## adsorbate-free (1-102) surface of alpha-phase Al2O3, etch step *OH + *OH → *O + H2O(g) (H2O forming from OH and a neighbouring OH; once the site has reacted with 2 HF), simulation box with 1.22 nm² in-plane area
rev-vdW-DF2//r²SCAN+rVV10 results
remark: not checked against measurements; a better way to the gas may need less; the product is barely a minimum
E_des of the gaseous product: 2.24 eV

## cyclo[CH(O)CHCH2CH2CHCH]* → cyclo[CH(O)CHCHCH2CHCH]* + H* on Ir(100)
rev-vdW-DF2 results
remark: this method missed its lab check
energy barrier for the surface reaction from the adsorbed initial state: 0.38 eV

## Ga-Zn-O in the amorphous phase (Ga:Zn at. ratio 1:2), Ga atom (bonded to 4 O at 1.84 to 1.91 Å), sample 6, generated by quenching, no defect introduced
r2SCAN meta-GGA results
remark: such values missed their lab check; a learned potential made the glass
⁷¹Ga quadrupolar coupling constant C_Q: 14.6 MHz
electric-field-gradient (EFG) asymmetry η: 0.48

## the gas-phase dissociative ionization e⁻ + Si(iBu)F3 → Si(iBu)F2⁺ + F + 2 e⁻
CCSD(T)//ωB97X-D3(BJ) results
remark: not checked against measurements
thermodynamic threshold (T = 0 K): 14.17 eV

## AlSb (space group F-43m), lattice Al atom given an initial recoil energy, primary knock-on atom with 4 bonds to antimony, 0 K simulation cell of 144 atoms, launched roughly 3° off [100] and 53° from head-on toward a bonded neighbor, launch line passing 2.0 Å from the antimony atom 4.7 Å ahead
r²SCAN molecular dynamics results
peak kinetic energy of any non-PKA atom (6.91 eV recoil): 0.7 eV
peak kinetic energy of any non-PKA atom (8.29 eV recoil): 0.6 eV
peak kinetic energy of any non-PKA atom (9.95 eV recoil): 0.8 eV
peak kinetic energy of any non-PKA atom (11.9 eV recoil): 1.1 eV
peak kinetic energy of any non-PKA atom (13.1 eV recoil): 2.1 eV
peak kinetic energy of any non-PKA atom (14.3 eV recoil): 2.8 eV

## amorphous Ga-Zn oxide (Ga:Zn = 5:1), Ga atom (bonded to 5 O at 1.87 to 2.09 Å), defect-free, quenched sample 3
r2SCAN meta-GGA results
remark: such values missed their lab check; a learned potential made the glass
⁷¹Ga quadrupolar coupling constant C_Q: 15.8 MHz
electric-field-gradient (EFG) asymmetry η: 0.79

## diffusive transport of rhenium in the bulk of ruthenium
DFT (PBEsol) results
remark: the same calculation in r2SCAN missed its lab check
ΔE_sub of Re relative to the most stable Re state there: 0.00 eV
relative stability of the Re_Ru–V_Ru pair (energy above the most stable Re state there): 3.06 eV

## OH-terminated amorphous SiO2 (4.1 OH nm⁻²), N atom (in C11H24HfN3; bonded to 2 C and Hf; one of 2 alike) of reacted HfCp(NMe2)3 (turned into C11H24HfN3 (with H from the slab, on O)), 0.69 nm⁻² coverage
HSE06 ΔSCF on r²SCAN+rVV10 geometries results
remark: not checked against measurements; one small patch, and a learned potential made the glass; the surface is metastable, as it has a lower form; other products may be lower
N 1s core-level shift (CLS) vs. N bonded to 2 C and Hf in gas-phase CpHf(NMe2)3, averaged over 3 such atoms: -0.07 eV

## Ga-Zn-O in the amorphous phase (Ga:Zn at. ratio 1:5), O atom (bonded to 4 Zn; 3.94 Å from the defect) at an O vacancy holding one H (charge +1; as H on metal; the missing O was bonded to 1 Ga and 3 Zn; nearest metals Zn at 1.9 Å, Ga at 2.0 Å, Zn at 2.0 Å, Zn at 2.4 Å and Zn at 3.1 Å)
r2SCAN meta-GGA results
remark: such values missed their lab check; a learned potential made the glass
¹⁷O QCC (C_Q): 2.22 MHz
electric-field-gradient (EFG) asymmetry η: 0.65

## rhombohedral BaTiO3 (space group R3m), Sc atom occupying a Ti lattice site
r²SCAN with HSE06 band edges results
remark: this method missed its lab check
most positive stable charge: 1 e
minimum stable charge q_min: -1 e

## aqueous-phase Si–N bond cleavage by H2O in the silicon nitride model cluster Si(OH)3-NHSi(OH)3, associative mechanism in pure water, 3 extra explicit H2O, alternative to the lowest-energy path found
ωB97M-V/C-PCM//B3LYP-D4 results
remark: this method missed its lab check; ωB97M-V's Si-N barriers are far below those from measured etch rates
Gibbs free energy of activation ΔG‡ at 25 °C for the greatest climb from the reactants or any previously reached minimum: 79.7 kJ/mol

## cleavage of SiF3-SiH2PH2 at its Si-Si bond by OH⁻ in water, as a cluster model for phosphorus-doped silicon, associative pathway, 3 additional explicit waters, etchant concentration 1 mol/L
PBE0-D3(BJ)/SMD//B3LYP-D4 results
remark: this method missed its lab check; no saddle was found, so a constrained structure stands in for it
Gibbs free energy of the first transition state (Si-O bond formation and H transfer) relative to the separated reactants at 25 °C: 44.8 kJ/mol

## amorphous Ga2O3, Ga atom (neighbours O at 1.87, 1.88, 1.93, 1.94 and 2.11 Å; nearest metal Ga at 2.85 Å; 3.89 Å from the defect) at an O vacancy holding one H (charge 0; as H on metal; the missing O was bonded to 3 Ga; nearest metals Ga at 1.6 Å, Ga at 1.8 Å, Ga at 2.3 Å, Ga at 3.3 Å and Ga at 3.7 Å)
LAK on r²SCAN geometries results
remark: a learned potential made the glass; this form is never the stable one in HSE06
site-projected s spin magnetisation (PAW sphere): 0.003 electrons
p-projected spin density integrated over the atomic PAW sphere: 0.001 electrons
d spin density integrated over the atom's PAW sphere: 0.001 electrons

## the reaction ZrCl4(g) + 5 [Al(CH3)2Cl]2(g) → ZrAl3(s) + 7 Al(CH3)Cl2(g) + 13 CH3(g)
rev-vdW-DF2 results
remark: this method missed its lab check, putting depositions too far uphill
ΔEel for the reaction: 29.74 eV
free energy change of the reaction at 200 °C, 1 bar of each gas: 18.27 eV
free energy change of the reaction at 300 °C, 1 bar of each gas: 16.19 eV
free energy change of the reaction at 400 °C, 1 bar of each gas: 14.14 eV

## amorphous multicomponent oxide with In, Ga and Zn cations in a mole ratio of 1:4:1, Zn atom (bonded to 5 O; 3.19 Å from the defect) at an O vacancy holding one H (charge +1; as H on metal; the missing O was bonded to 1 In, 2 Ga and 1 Zn; nearest metals Ga at 1.8 Å, In at 2.3 Å, Ga at 2.8 Å, Zn at 2.9 Å and Zn at 3.2 Å)
LAK on r²SCAN geometries results
remark: such values missed their lab check; a learned potential made the glass
⁶⁷Zn C_Q: -16.9 MHz

## pristine (10-10) facet of β-phase Si3N4, Br atom (bonded to H, and to Si of the surface) of intact adsorbed HBr, 0.76 nm⁻² coverage
r²SCAN ΔSCF on r²SCAN+rVV10 geometries results
remark: its lab check passed, but had no case like this; at best metastable, as a reacted form is lower; less sure, as electrons probably drifted into a level that the hole pulls down
Br 3d5/2 core ionization energy (relative to the vacuum level of the surface with no adsorbate, calibrated using one experimental peak): 77.98 eV

## reactant complex (RC) of the protolysis AlF3(g) + HBr(g) → AlBrF2(g) + HF(g), spin singlet
PW6B95-D3(BJ)//ωB97X-D3(BJ) results
remark: not checked against measurements
enthalpy change from the free reactants at 298 K: -46.5 kJ/mol

## h-BN-like bulk ZnO (layers kept flat) with 4.17% of the cations replaced by Na and 2.08% of the O atoms removed for charge compensation, 0 GPa, Zn46Na2O47 quasirandom supercell, single configuration
r²SCAN+rVV10 results
remark: not checked against measurements
total energy relative to the wurtzite structure: 81.9 meV per formula unit

## GaN, complex formed by a native N interstitial and a Sc atom occupying a Ga lattice site, in the q = -1 charge state
r2SCAN meta-GGA results
remark: such values missed their lab check
initial-state N 1s BE shift vs. pristine bulk (one atom, 1.0 Å from defect center): -1.31 eV
initial-state N 1s BE shift vs. pristine bulk (one atom, 1.5 Å from defect center): -0.67 eV
initial-state N 1s BE shift vs. pristine bulk (one atom, 2.3 Å from defect center): -1.23 eV
initial-state N 1s BE shift vs. pristine bulk (one atom, 2.5 Å from defect center): -0.89 eV
initial-state N 1s BE shift vs. pristine bulk (one atom, 2.9 Å from defect center): -1.08 eV
initial-state N 1s ΔBE referenced to the defect-free host (1 atom, distance to defect center 3.2 Å, algebraic minimum over 2 nonequivalent sites at that distance): -0.87 eV

## 4H-SiC (space group P63mc), B on Si's site next to Sc on Si's site, 4H polytype, charge -1, spin 1/2, on the hexagonal site of Si and the quasi-cubic site of Si, about Cs symmetry, nucleus: Si with 4 C at 1.87 to 1.89 Å, 4.53 Å from the atom with the most spin, mean of 2 alike
DD-PBE0 on HSE06 geometries results
site spin magnetisation (Voronoi-cell integration): 0.009 electrons

## initially clean Mo(100) surface with Cl at a coverage of 2.5 × 10¹⁴ cm⁻², recoil ejection of Cl from the surface, single trajectory, topmost Cl bonded to 2 Mo atoms of the slab and given 4.989 eV of kinetic energy along the outward normal, 0.79 nm² supercell, T = 0 K
r²SCAN molecular dynamics results
remark: the fragment may still share charge with the slab where its flight was stopped
maximum attractive force on the departing Cl atom: 2.26 eV/Å
height of the Cl atom above its initial position when the force peaks: 0.60 Å
angle between the flight direction and the surface normal as the Cl comes clear: 0 deg
surface-parallel component of the Cl kinetic energy at escape: 0.00 eV
instantaneous kinetic energy of the substrate atoms as the Cl breaks clear: 0.05 eV
maximum slab-atom displacement d_max as the Cl clears the surface: 0.07 Å

## added Mo atom in a-TiN, relaxation started from the biggest holes in the network, averaged over sites
r2SCAN meta-GGA results
remark: this method missed its lab check; a learned potential made the glass; the glass settled further at some sites; an estimate, as the glass settled further at some sites; single hops understate the barrier to diffusion
saddle-point energy of the lowest-barrier hop relative to bulk Mo: 3.20 eV

## the reaction cyclo[CH(SiI2)CHCHCHCH]* → cyclo[CH(SiI)CHCHCHCH]* + I* on Ni/Si-terminated NiSi(010) (axes b < a < c)
harmonic transition-state theory on RPBE//rev-vdW-DF2 results
remark: a bond is so stretched that an adsorbate may be little more than its pieces
log10 of the forward rate constant in s⁻¹ at 200 °C: 11.6
log10 of the forward rate constant in s⁻¹ at 300 °C: 11.7
log10 of the forward rate constant in s⁻¹ at 400 °C: 11.8

## In-Ga-O in the amorphous phase (In:Ga at. ratio 1:2), O atom (bonded to 1 In and 3 Ga at 1.85 to 2.50 Å), sample 3, generated by quenching, no defect introduced
r2SCAN meta-GGA results
remark: such values missed their lab check; a learned potential made the glass; the sign means little, as η is near 1
¹⁷O QCC (C_Q): -2.67 MHz
electric-field-gradient (EFG) asymmetry η: 0.96

## monoclinic HfO2(001) after fluorination, with 7.6 F atoms/nm² in bridge sites, N atom (bonded to N) of intact adsorbed N2O, 0.95 nm⁻² coverage
r²SCAN ΔSCF on r²SCAN+rVV10 geometries results
remark: its lab check passed, but had no case like this; one of several forms of this termination; the surface is metastable, as it has a lower form; less sure, as electrons probably drifted into a level that the hole pulls down
N 1s core ionization energy (relative to the vacuum level of the surface with no adsorbate, calibrated using one experimental peak): 408.11 eV

## Rh in place of one Mo atom 0.6 Å below the Si-terminated Mo3Si(110) surface
BEEF-vdW on rescaled rev-vdW-DF2 geometries results
remark: the same calculation in rev-vdW-DF2 missed its lab check on pure metals
E_f(Rh_Mo) with respect to solid Rh and Mo: -0.30 eV
segregation energy ΔE_seg referenced to a like site 4.1 Å beneath the surface (negative values favour this site): -0.88 eV

## reaction Rh(C2H4)2(Cp)* → Rh(cyclo[CCHCHCHCH])(C2H4)2* + H* on Rh(111) precovered with 7.6 CO per nm², slab area 1.57 × 10⁻¹⁴ cm² per cell
rev-vdW-DF2 results
remark: this method missed its lab check on clean surfaces' barriers; any barrier to entering the layer is left out
saddle-point energy with respect to the gaseous reactant: -1.26 eV

## AlP (F-43m) with Si on 3.12% of the Al sites (7.6×10²⁰ cm⁻³), periodic array of neutral dopants, at the undoped r2SCAN lattice, no spin-orbit coupling
r2SCAN meta-GGA results
remark: not checked against measurements
penetration of the Fermi level into the conduction band of the impurity-free host with as many electrons in a uniform positive background: 0.353 eV

## O vacancy with added H near the interface of monoclinic HfO2(001) on amorphous SiO2, 0.7 Å from interface 1 in m-HfO2
HSE06 hybrid DFT results
remark: one site in one model; the passivant doesn't stay bonded at the defect; its depth differs with its charge
net spin magnetic moment in charge state +3: 0.00 μB
minimum bond length at the H atom (H–O bond), charge state +3: 0.964 Å
intrinsic atomic orbital charge, H atom, q = +3: 0.40 e

## a shorted capacitor of polar (Pca21) ZrO2 (001) between Al(110) electrodes, 8 cation planes thick, fcc Al strained to fit the film, abrupt single-domain model, polarization counted from cubic fluorite, polarized from bottom to top, with one O moved from the film's outermost layer into the electrode at the top interface, one per 80 Å², neutral cell, planes counted from the interface that the polarization points away from
r²SCAN+rVV10 results
remark: not checked against measurements; the electrode is strained by up to 6.5%; an electrode reconstructed
LDOS at EF (cation plane 7): 0.031 per eV per cation
LDOS at EF (cation plane 8): 0.16 per eV per cation

## Ga-Zn-O in the amorphous phase (Ga:Zn at. ratio 1:1), Zn atom (bonded to 4 O; 3.62 Å from the defect) at an O vacancy holding one H (charge +1; as H on metal; the missing O was bonded to 2 Ga and 1 Zn; nearest metals Zn at 1.9 Å, Ga at 2.0 Å, Ga at 3.1 Å, Zn at 3.3 Å and Zn at 3.5 Å)
r2SCAN meta-GGA results
remark: such values missed their lab check; a learned potential made the glass
⁶⁷Zn C_Q: -14.5 MHz
electric-field-gradient (EFG) asymmetry η: 0.89

## ordered Hf0.5Zr0.5O2 (space group Pc), complex formed by a Sr atom occupying a Hf lattice site and a F atom occupying an O lattice site, polar orthorhombic phase, Hf and Zr in alternate (001) planes, charge 0, spin 1/2, on the O site with 2 Hf and 1 Zr at a mean 2.11 Å, about C1 symmetry, nucleus: Hf with 7 O at 2.09 to 2.19 Å, 2.12 Å from the atom with the most spin
r²SCAN on HSE06 geometries results
remark: this charge is never the stable one; the defect's images may have set the spin's place; the isotropic part lacks core polarization
¹⁷⁷Hf Fermi contact hyperfine interaction: -15.5 MHz
¹⁷⁷Hf anisotropic hyperfine parameter b (A∥ = a + 2b): -0.42 MHz